Pd₄Pt₄Te (I4/mmm) | r2SCAN | 5p orbital population per Te atom (occupied states) 3.6 | E_F-referenced center of mass of the occupied Te 5p partial DOS -5.93 eV
RbC₄O₂N₂H₃S (C2/m) | r2SCAN | 4p orbital population per Rb atom (occupied states) 6.0 | Rb 4p-band center vs. VBM (occupied states) -10.02 eV | 2p orbital population per C atom (occupied states) 2.3 | C 2p-band center vs. VBM (occupied states) -6.15 eV | 2p orbital population per O atom (occupied states) 4.8 | O 2p-band center vs. VBM (occupied states) -3.67 eV
TlLaHgTe₃ (Cmcm) | r²SCAN+rVV10 | 6s orbital population per Tl atom (occupied states) 1.9 | Tl 6s-band center vs. VBM (occupied states) -4.63 eV | 6p orbital population per Tl atom (occupied states) 1.1 | 5d orbital population per La atom (occupied states) 1.9 | 4f orbital population per La atom (occupied states) 0.2 | La 4f-band center vs. VBM (occupied states) -0.90 eV
Na₃BiPu₂Se₆ (C2/m) | r²SCAN+rVV10 | 6s orbital population per Bi atom (occupied states) 2.0 | Bi 6s-band center vs. VBM (occupied states) -10.41 eV | 6p orbital population per Bi atom (occupied states) 2.2 | 6d orbital population per Pu atom (occupied states) 2.0 | 5f orbital population per Pu atom (occupied states) 5.3 | Pu 5f-band center vs. VBM (occupied states) -0.58 eV
ScZr₄ (I4/m) | r2SCAN | 3d orbital population per Sc atom (occupied states) 1.7 | E_F-referenced center of mass of the occupied Sc 3d partial DOS -1.21 eV | 4d orbital population per Zr atom (occupied states) 3.2 | E_F-referenced center of mass of the occupied Zr 4d partial DOS -1.30 eV
CoNiPt (I4mm) | r2SCAN | 3d orbital population per Co atom (occupied states) 7.7 | E_F-referenced center of mass of the occupied Co 3d partial DOS -2.82 eV | 3d orbital population per Ni atom (occupied states) 8.8 | E_F-referenced center of mass of the occupied Ni 3d partial DOS -2.17 eV | 5d orbital population per Pt atom (occupied states) 9.0 | E_F-referenced center of mass of the occupied Pt 5d partial DOS -3.87 eV
Pb₄Sb₆S₁₃ (C2/m) | r²SCAN+rVV10 | 3p orbital population per S atom (occupied states) 4.6 | S 3p-band center vs. VBM (occupied states) -2.55 eV
Ce2W3O12 (C2/c) | r²SCAN+U | 5d orbital population per Ce atom (occupied states) 1.0 | Ce 5d-band center vs. VBM (occupied states) -5.55 eV | 4f orbital population per Ce atom (occupied states) 1.2 | Ce 4f-band center vs. VBM (occupied states) -0.28 eV | 5d orbital population per W atom (occupied states) 3.0 | W 5d-band center vs. VBM (occupied states) -6.33 eV
AgGa (P-6m2) | r2SCAN | 4d orbital population per Ag atom (occupied states) 9.8 | E_F-referenced center of mass of the occupied Ag 4d partial DOS -5.51 eV | 4s orbital population per Ga atom (occupied states) 1.3 | E_F-referenced center of mass of the occupied Ga 4s partial DOS -6.20 eV | 4p orbital population per Ga atom (occupied states) 2.2 | E_F-referenced center of mass of the occupied Ga 4p partial DOS -4.10 eV
Ge (I4/mmm) | r2SCAN | 4s orbital population per Ge atom (occupied states) 1.3 | E_F-referenced center of mass of the occupied Ge 4s partial DOS -9.31 eV | 4p orbital population per Ge atom (occupied states) 2.7 | E_F-referenced center of mass of the occupied Ge 4p partial DOS -3.81 eV
La2V3Ge4 (P21/c) | r2SCAN | 4s orbital population per Ge atom (occupied states) 1.4 | E_F-referenced center of mass of the occupied Ge 4s partial DOS -8.55 eV | 4p orbital population per Ge atom (occupied states) 3.0 | E_F-referenced center of mass of the occupied Ge 4p partial DOS -2.58 eV
Hf₄Ru₇Si₆ (Im-3m) | r2SCAN | 5d orbital population per Hf atom (occupied states) 2.9 | E_F-referenced center of mass of the occupied Hf 5d partial DOS -3.08 eV | 4d orbital population per Ru atom (occupied states) 7.4 | E_F-referenced center of mass of the occupied Ru 4d partial DOS -2.75 eV | 3p orbital population per Si atom (occupied states) 2.9 | E_F-referenced center of mass of the occupied Si 3p partial DOS -3.64 eV
KMn(HCO₂)₃ (C2/c) | r²SCAN+U | 2p orbital population per C atom (occupied states) 1.9 | C 2p-band center vs. VBM (occupied states) -7.09 eV | 2p orbital population per O atom (occupied states) 4.8 | O 2p-band center vs. VBM (occupied states) -4.22 eV
CrPd₆Cu₅ (Cmmm) | r2SCAN | 3d orbital population per Cr atom (occupied states) 4.8 | E_F-referenced center of mass of the occupied Cr 3d partial DOS -1.91 eV | 4d orbital population per Pd atom (occupied states) 9.4 | E_F-referenced center of mass of the occupied Pd 4d partial DOS -2.80 eV | 3d orbital population per Cu atom (occupied states) 9.8 | E_F-referenced center of mass of the occupied Cu 3d partial DOS -2.12 eV
RbCoC₄O₄ (C2/c) | r2SCAN | 2p orbital population per O atom (occupied states) 4.5 | O 2p-band center vs. VBM (occupied states) -6.11 eV
CoGaGe (F-43m) | r2SCAN | 3d orbital population per Co atom (occupied states) 8.1 | E_F-referenced center of mass of the occupied Co 3d partial DOS -1.60 eV | 4s orbital population per Ga atom (occupied states) 1.1 | E_F-referenced center of mass of the occupied Ga 4s partial DOS -6.77 eV | 4p orbital population per Ga atom (occupied states) 2.0 | E_F-referenced center of mass of the occupied Ga 4p partial DOS -4.39 eV
Pd₂Au₅In₄ (P2/m) | r2SCAN | 4d orbital population per Pd atom (occupied states) 9.4 | E_F-referenced center of mass of the occupied Pd 4d partial DOS -3.28 eV | 5d orbital population per Au atom (occupied states) 9.7 | E_F-referenced center of mass of the occupied Au 5d partial DOS -4.62 eV | 5s orbital population per In atom (occupied states) 1.1 | E_F-referenced center of mass of the occupied In 5s partial DOS -6.44 eV
CeB₂O₄Br (P-1) | r²SCAN+U | 2p orbital population per O atom (occupied states) 4.8 | O 2p-band center vs. VBM (occupied states) -5.28 eV | 4p orbital population per Br atom (occupied states) 5.4 | Br 4p-band center vs. VBM (occupied states) -2.33 eV
NpPu2N3 (Immm) | r2SCAN | 5f orbital population per Pu atom (occupied states) 5.1 | E_F-referenced center of mass of the occupied Pu 5f partial DOS -1.32 eV | 2p orbital population per N atom (occupied states) 3.8 | E_F-referenced center of mass of the occupied N 2p partial DOS -3.42 eV
YZr₂RhPt₂Zn₃ (Amm2) | r2SCAN | 5d orbital population per Pt atom (occupied states) 9.0 | E_F-referenced center of mass of the occupied Pt 5d partial DOS -3.96 eV | 3d orbital population per Zn atom (occupied states) 9.9 | E_F-referenced center of mass of the occupied Zn 3d partial DOS -7.26 eV
RhPtAs (F-43m) | r2SCAN | 4p orbital population per As atom (occupied states) 3.4 | E_F-referenced center of mass of the occupied As 4p partial DOS -6.29 eV
BiInSn₂Te₅ (Cmc2₁) | r²SCAN+rVV10 | 5s orbital population per Sn atom (occupied states) 1.9 | Sn 5s-band center vs. VBM (occupied states) -5.88 eV | 5p orbital population per Sn atom (occupied states) 1.9 | 5s orbital population per Te atom (occupied states) 1.8 | Te 5s-band center vs. VBM (occupied states) -10.68 eV | 5p orbital population per Te atom (occupied states) 4.3
Na₂NpSnO₆ (P2₁/c) | r²SCAN+U | 5p orbital population per Sn atom (occupied states) 0.9 | Sn 5p-band center vs. VBM (occupied states) -3.75 eV | 2p orbital population per O atom (occupied states) 4.8 | O 2p-band center vs. VBM (occupied states) -1.94 eV
HfGeVO6 (P42nm) | r²SCAN+U | 5d orbital population per Hf atom (occupied states) 1.6 | Hf 5d-band center vs. VBM (occupied states) -4.01 eV | 4s orbital population per Ge atom (occupied states) 0.6 | Ge 4s-band center vs. VBM (occupied states) -8.16 eV | 4p orbital population per Ge atom (occupied states) 0.9 | Ge 4p-band center vs. VBM (occupied states) -5.34 eV
RhAu₄Zn₅ (P4/mmm) | r2SCAN | 4d orbital population per Rh atom (occupied states) 8.8 | E_F-referenced center of mass of the occupied Rh 4d partial DOS -2.30 eV | 5d orbital population per Au atom (occupied states) 9.8 | E_F-referenced center of mass of the occupied Au 5d partial DOS -5.14 eV | 3d orbital population per Zn atom (occupied states) 10 | E_F-referenced center of mass of the occupied Zn 3d partial DOS -7.72 eV
LiCeF4 (I41/a) | r²SCAN+U | 5d orbital population per Ce atom (occupied states) 0.9 | Ce 5d-band center vs. VBM (occupied states) -6.30 eV | 4f orbital population per Ce atom (occupied states) 1.2 | Ce 4f-band center vs. VBM (occupied states) -0.35 eV | 2p orbital population per F atom (occupied states) 5.6 | F 2p-band center vs. VBM (occupied states) -5.53 eV
V₃MoMn₂ (P4/mmm) | r2SCAN | 3d orbital population per V atom (occupied states) 3.9 | E_F-referenced center of mass of the occupied V 3d partial DOS -1.86 eV | 4d orbital population per Mo atom (occupied states) 5.4 | E_F-referenced center of mass of the occupied Mo 4d partial DOS -2.39 eV | 3d orbital population per Mn atom (occupied states) 5.8 | E_F-referenced center of mass of the occupied Mn 3d partial DOS -2.45 eV
V3MnIr6 (P21/m) | r2SCAN | 3d orbital population per V atom (occupied states) 3.9 | E_F-referenced center of mass of the occupied V 3d partial DOS -2.27 eV | 3d orbital population per Mn atom (occupied states) 5.6 | E_F-referenced center of mass of the occupied Mn 3d partial DOS -2.86 eV | 5d orbital population per Ir atom (occupied states) 7.9 | E_F-referenced center of mass of the occupied Ir 5d partial DOS -3.66 eV
FrCoF₄ (P-1) | r²SCAN+U | 3d orbital population per Co atom (occupied states) 6.6 | Co 3d-band center vs. VBM (occupied states) -4.32 eV | 2p orbital population per F atom (occupied states) 5.7 | F 2p-band center vs. VBM (occupied states) -2.18 eV
La4AgAuN (Cmcm) | r2SCAN | 5d orbital population per Au atom (occupied states) 9.5 | E_F-referenced center of mass of the occupied Au 5d partial DOS -4.77 eV | 2p orbital population per N atom (occupied states) 3.9 | E_F-referenced center of mass of the occupied N 2p partial DOS -2.96 eV
Cu5GaSe6 (Fmm2) | r2SCAN | 3d orbital population per Cu atom (occupied states) 9.6 | E_F-referenced center of mass of the occupied Cu 3d partial DOS -2.46 eV | 4s orbital population per Ga atom (occupied states) 1.1 | E_F-referenced center of mass of the occupied Ga 4s partial DOS -7.50 eV | 4p orbital population per Ga atom (occupied states) 1.7 | 4p orbital population per Se atom (occupied states) 4.7
Nb4C2SbP (P-6m2) | r2SCAN | 4d orbital population per Nb atom (occupied states) 4.2 | E_F-referenced center of mass of the occupied Nb 4d partial DOS -3.62 eV | 2p orbital population per C atom (occupied states) 3.2 | E_F-referenced center of mass of the occupied C 2p partial DOS -4.65 eV | 5s orbital population per Sb atom (occupied states) 1.5 | E_F-referenced center of mass of the occupied Sb 5s partial DOS -10.28 eV